Calculated properties

With r2SCAN+rVV10, we obtain for the band of the rock of GeH3 bonded to Ge (mixed with the motion of the slab's own bonds; one mode per cell) at the reacting site after the step Ge2H6(g) → Ge2H5* + H* (at two bonded surface atoms (bare Si and bare Si)) on otherwise H-terminated Si(110) (1.3 nm² cell) (remark: not checked against measurements; the product may have lower forms) an IR band intensity per simulation cell (electric field along the surface normal) of 8.7 km/mol.

Calculations on aqueous [Pt(NO3)(OH)3(H2O)2] (octahedral, singlet, ligand bound by 1 O; ligand, in any protonation state: nitrate) with B3LYP-D4/C-PCM with no outer waters yield a highest harmonic vibrational frequency of 3746 cm^-1.

With r2SCAN+rVV10, we obtain for the band of the antisymmetric O-C stretch of CH bonded to two O (mixed with the bend of CH bonded to two O; one mode per cell) at the reacting site after the step O-Ru(C5H5)* + HCOOH → O-Ru(O2CH)* + CpH (earlier: RuCp2 binds at O-H and loses Cp as CpH) on α-cristobalite SiO2(101) with a single-silanol density of 4.9 nm⁻² (1.6 nm² cell) (remark: not checked against measurements; the product may have lower forms) an IR band intensity per simulation cell (electric field along the surface normal) of 1.5 km/mol.

Calculations on zirconium(III) nitride (ZrN) (Fm-3m) (in biaxial tension in (111), equal strains in the plane, free along its normal) with RPBE (remark: not checked against measurements; in r2SCAN an instability sets in before the peak) yield a theoretical biaxial strength at the first true-stress peak of 42.2 GPa and a biaxial engineering strain at peak stress of 18 %.

Calculations on W at the Ge position (W_Ge) in zincblende Ge0.5Si0.5 (F-43m) (ordered model, charge -2, no free-carrier scattering, 1e20 defects/cm³) with HSE06 (partly with r2SCAN force constants) + T-matrix and Boltzmann transport (remark: the same calculation in r2SCAN missed its lab check on dopants that give free carriers; from a small supercell, whose images affect the defect strongly; the real, disordered material conducts heat much less well) yield a κ_lat(200 K) of 59.8 W/m-K, a κ_lat(400 K) of 36.1 W/m-K and a κ_lat(600 K) of 27.6 W/m-K.

Calculations on randomly distributed Al vacancies in cobalt monoaluminide (CoAl) (Pm-3m) (6.1 per 100 lattice sites, or 12% of the Al sites, begun with parallel moments, atoms at rest, averaged over directions) with LDA + Kubo-Greenwood on PBEsol geometries (remark: not fully relaxed) yield a ρ0↑ (↑ = spin parallel to the starting moments) of 84 μΩ-cm and a residual electrical resistivity of the down-spin subband alone (initial moments taken as spin up) of 130 μΩ-cm.

With DFT-PBEsol, we obtain for gallium-doped tetragonal ZrO2 (space group P42/nmc) with Ga on 6.25% of its cation sites and compensating vacancies on 1.56% of its O sites (clamped to the polar phase's (111) plane at +2% biaxial strain, in its own lowest orientation, one quasi-random Zr30Ga2O63 cell) (remark: the same calculation in r2SCAN+rVV10 missed its lab check; the tetragonal cell is distorted, and is tetragonal only on average) a total energy relative to the ferroelectric orthorhombic (Pca2_1) film of -1.2 meV per formula unit.

Calculations on Hf in an interstitial position (Hf_i) in zircon-type ZrSiO4 (in the lowest form on its migration path) with DFT-PBEsol (remark: not checked against measurements) yield a lowest principal value of the elastic dipole tensor for q = +4, EF = E_VBM (positive = expansive) of 14.3 eV, an intermediate principal value of the elastic dipole tensor (positive = expansive) for charge state +4, Fermi level at the VBM of 25.7 eV and a largest eigenvalue of the defect force-dipole tensor at charge +4, with the Fermi level at the valence band edge (positive when the defect expands the lattice) of 35.2 eV.

With RPBE ΔSCF on r2SCAN+rVV10 geometries, we obtain for a C atom (in CH3Al; bonded to 3 H and Al) of the adsorbed product of the step AlMe2* → AlMe* + Me* (earlier: AlMe3 monomer dissociates at its bond to Me) on adsorbate-free Rh(111) (coverage 1.01 per nm²) (remark: not checked against measurements; the product may have lower forms) a vacuum-referenced C 1s BE shift (adsorbate-free substrate's work function added) from the vapor-phase AlMe3 value for C with bonds to 3 H and Al of -0.88 eV.

With binary-encounter-Bethe (BEB) theory on G0W0 levels//ωB97X-D3(BJ), we obtain for gaseous Ag(C2H4) (name: (ethylene)silver) (remark: not checked against measurements) an electron-impact TICS at 8 eV of 0.607 Å², an electron-impact TICS at 10 eV of 1.20 Å², an electron-impact TICS at 12 eV of 1.83 Å², an electron-impact TICS at 15 eV of 3.34 Å², an electron-impact TICS at 20 eV of 5.78 Å² and an electron-impact TICS at 30 eV of 9.09 Å².

Calculations on solute Na atoms in tantalum(IV) carbide (TaC) (Fm-3m) (rich limits set by the pure elements or spontaneous vacancies, ignoring other compounds) with RPBE on r2SCAN geometries (remark: not checked against measurements) yield an activation energy for interstitial diffusion at equilibrium under Ta-rich conditions, referenced to the most stable site of 9.81 eV and an activation energy for interstitial diffusion at equilibrium under C-rich conditions, referenced to the most stable site of 10.23 eV.

With r2SCAN ΔSCF, we obtain for an O atom (neighbours Zn at 1.89 Å (which has 3 O), Zn at 1.89 Å (4 O), Zn at 1.90 Å (4 O); 3.46 Å from the defect) at an O vacancy with one H 2.2 Å away (charge -1; as H on metal; the missing O was bonded to 4 Zn; the metals nearest to the vacant site are Zn at 1.6 Å, Zn at 1.6 Å, Zn at 1.9 Å, Zn at 2.3 Å and Zn at 3.4 Å) in amorphous In-Zn-O with In:Zn = 1:5 (remark: not checked against measurements; a learned potential made the glass; it may ionize in a larger cell; metals trap two of the electrons, and in HSE06 such forms are almost never as stable as charge +1; without the cell's charged background, about 0.2 eV higher per unit of positive charge) an O 1s chemical shift in binding energy, referenced to the average of all O sites in the defect-free film of -0.69 eV.

Calculations on Pt in an interstitial position (Pt_i) in 1T-hafnium(IV) sulfide with DFT-HSE06 (remark: a lower state may be missing; a further charge may be stable; this method missed its lab check) yield a lowest thermodynamically stable charge state of 0.00 e.

With HSE06-D3(BJ)//r2SCAN+rVV10, we obtain for the reaction GaCl3(g) → GaCl2* + Cl* (dissociative adsorption; GaCl2 goes to the Al atom and Cl to the N atom) at two bonded surface atoms (bare Al and bare N) on clean (11-20)-oriented AlN surface (1.07 nm² cell) (remark: r2SCAN+rVV10 missed its lab check on barriers; other bonds change too) an Ea,rev of 0.71 eV.

With DD-r2SCAN, we obtain for S on O's site next to Zr on Hf's site in monoclinic HfO2 (P21/c) (in its lowest form at each charge) (remark: not checked against measurements) a lowest principal value of the force dipole tensor at defect charge q = 0 (positive when it dilates the crystal) of -3.2 eV, a P2 (q = 0), elastic dipole tensor eigenvalue with P1 ≤ P2 ≤ P3 (positive for expansion) of 8.6 eV and a P1 in the 0 charge state (elastic dipole principal values ordered P1 ≥ P2 ≥ P3, positive for dilatation of the crystal) of 24.3 eV.

Calculations on the reaction SiMe3(NMe2) → SiMe3* + NMe2* (dissociative adsorption) on pristine Ti(0001) surface (1.19 nm² cell) with rev-vdW-DF2//r2SCAN+rVV10 (remark: not checked against measurements; its electronic state is in doubt; may bind too weakly, as it quenches the slab's magnetism in r2SCAN+rVV10; r2SCAN+rVV10's magnetism here may be an artefact) yield an adsorption energy prior to reaction, negative for binding of -1.07 eV.

With ωB97X-D3(BJ), we obtain for the product complex of the gas-phase ligand exchange Cu(dmap)2 + Al(CH3)2Cl → Cu(dmap)Cl + Al(dmap)(CH3)2 (doublet; dmap: 1-dimethylamino-2-propoxide) a S_rel (298 K, 1 bar, separated reactants as zero) of -213.1 J/(mol K), an oxygen–aluminum interatomic distance for the additional bond joining the reactants of 1.94 angstrom, a MBO of the extra O–Al bond between the two reactants of 0.46, a net charge of the first reactant fragment from Hirshfeld population analysis of 0.55 e and a net spin population on the first reactant fragment of 0.92.

With RPBE, we obtain for CoYSi2 (Cmcm) (remark: not checked against measurements) a specific Sharvin conductance, (111) plane of 0.687 ×10¹⁵ S/m² and a mean ballistic G/A, averaged over all planes of 0.587 ×10¹⁵ S/m².

Calculations on C at the In position (C_In) in ordered In0.25Al0.75P (P-43m) (an ordered alloy) with DFT-r2SCAN yield a number of unpaired electrons in the +1 charge state of 0.0, a number of unpaired electrons in the 0 charge state of 1, a number of unpaired electrons in the -1 charge state of 0.0 and a μ_C in the PAW sphere at defect charge state q = 0 of 0.30 μ_B.

With PBEsol + non-self-consistent spin-orbit coupling on rescaled r2SCAN geometries, we obtain for a free-standing (10-10) nanofilm (thickness 1.9 nm) of Al3Pt2 (P-3m1) (16 atomic layers, both faces Al-terminated) a N(EF) of 0.151 states/(eV atom).

Calculations on a Si atom (in C4H12NSi; bonded to 2 H and N, and to O of the surface) of the adsorbed product of the step O-H* + SiH2(NEt2)2 → O-SiH2(NEt2)* + HNEt2 on In2O3(111) (bixbyite, hydroxylated, bridging OH: 3.4 nm⁻²) (coverage 0.56 per nm²) with r2SCAN+rVV10 (remark: the product may have lower forms) yield a smallest bonded Si–H distance of 1.49 angstrom, a longest Si–H bond of 1.50 angstrom, an internuclear distance of the silicon-nitrogen bond of 1.79 angstrom, a Si(adsorbate)-O(surface) bond distance of 1.59 angstrom and a vertical offset Δz from the highest non-H atom of the pre-adsorption surface of 1.4 angstrom.

Calculations on Si-Cl bond breaking on halogen-etched silicon with H2O as the attacking species (Si(SiH3)3-Cl cluster, aq.) (2 further explicit waters, in pure water, associative path) with B3LYP-D4/C-PCM (remark: this method missed its lab check) yield a Gibbs free energy at 25 °C of the upper point relative to the lower point (points taken from the ωB97M-V barrier) of 40.4 kJ mol⁻¹.

With LAK on r2SCAN geometries, we obtain for a Ga atom (bonded to 4 O at 1.86 to 1.91 Å) in amorphous Ga-Zn oxide (Ga:Zn = 5:1) (defect-free, quenched sample 6) (remark: such values missed their lab check; a learned potential made the glass; the sign means little, as η is near 1) a quadrupole interaction constant C_Q of the ⁷¹Ga nucleus of -17.6 MHz.

With DFT-HSE06, we obtain for extra O atom at an interstitial site near the amorphous HfO2/amorphous In3GaZn2O8 interface (5.4 Å into the amorphous In3GaZn2O8 from interface 2, bonded to 2 O at charge +2, bonded to 2 In + 1 Zn at charge -2) (remark: one site in one model; a metastable level; the glass itself may hold the carrier; its depth differs with its charge; this method missed its lab check) an E(+1/0) − EV, with EV of amorphous HfO2 of 0.80 eV and a thermodynamic transition level (+1/0), energy below the conduction band minimum of amorphous HfO2 of 4.75 eV.

Calculations on a Ga atom (bonded to 4 O; 3.43 Å from the defect) at an O vacancy holding one H (charge -1; as H on metal; the missing O was bonded to 1 In and 2 Zn; nearest metals Zn at 1.8 Å, Zn at 2.0 Å, In at 2.1 Å, In at 3.3 Å and Ga at 3.4 Å) in amorphous In-Ga-Zn oxide (In:Ga:Zn = 3:1:2) with LAK on r2SCAN geometries (remark: such values missed their lab check; a learned potential made the glass; it may ionize in a larger cell; metals trap two of the electrons, and in HSE06 such forms are almost never as stable as charge +1) yield a quadrupole interaction constant C_Q of the ⁷¹Ga nucleus of 22.0 MHz.

Calculations on initially bare diamond(100), with symmetric dimers (2×1), after adsorbing 7.9 HF per nm² (1.01 nm² cell) with r2SCAN+rVV10 (remark: from a provisional projection; r2SCAN+rVV10's magnetism here may be an artefact) yield a mean ICOHP of the intact C–C back bonds before modification, for surface C bonded to 1 F of the added atoms of -12.84 eV and a back-bond strength as mean ICOHP after modification, intact C–C bonds of surface C bonded to 1 added F of -10.33 eV.

Calculations on gaseous AlMe2(NEtMe) (name: (ethylmethylamido)dimethylaluminium) with G0W0@ωB97X-D3(BJ)//ωB97X-D3(BJ) yield a binding energy of occupied level 1, counted from the highest, with levels of like energy grouped of 8.4 eV.

Calculations on an ordered monolayer of the phosphonic acid C11H26NO3P (R-PO(OH)2 → RPO3H* + ½ H2, R = 11-aminoundecyl) on bare Co(0001) substrate (3.81 molecules per nm², 1 per cell) with optB88-vdW on rev-vdW-DF2 geometries (remark: not checked against measurements) yield a monolayer formation energy per molecule from the uncoated substrate and the vapor (negative values favorable) of -3.07 eV.

With HISS, we obtain for the Se_N substitutional at an N dangling-bond site with two Al and one Ga neighbour, near a SiO2/polar-face Al0.25Ga0.75N interface (1.0 Å into the Al0.25Ga0.75N from interface 2, the N face, (000-1), of Al0.25Ga0.75N against SiO2) (remark: one site in one model; includes a wider rearrangement of the stack; its depth differs with its charge; the same calculation in HSE06 missed its lab check) a defect transition level (+2/0) above EV of Al0.25Ga0.75N of 0.71 eV.

Calculations on Mo in an interstitial position (Mo_i) in 4H-carborundum (4H polytype, charge +1, spin 1/2, about C3v symmetry, nucleus: Si with 4 C at 1.78 to 2.06 Å and 1 Mo at 2.19 Å, 2.19 Å from the atom with the most spin, mean of 3 alike) with DFT-HSE06 (remark: the isotropic part lacks core polarization) yield an isotropic ²⁹Si hyperfine parameter A_iso of 14.4 MHz and an anisotropic part b of the silicon-29 hyperfine interaction (where A∥ = a + 2b) of -1.40 MHz.

With PBE0-D3(BJ)/SMD//B3LYP-D4 with no outer waters, we obtain for the aqueous conversion of [TiCl2(OH)2(H2O)2]⁻ (distorted octahedral, doublet) to [TiCl2(OH)2(H2O)]⁻ (trigonal bipyramidal, doublet) (balanced by liquid water) (remark: not checked against measurements) a standard Gibbs energy change (ΔG°, 25 °C) of -5.5 kJ mol⁻¹.

With HISS, we obtain for interstitial N in HfZrO4 (Pc) (net spin 0 μB at charge +3 and 1 μB at charge +2, in a metastable form at charge +3) (remark: other motions may carry the capture; such barriers missed their lab check, and real ones can be far lower) a non-radiative electron-capture barrier by Marcus theory, starting from charge state +3 of 1.87 eV.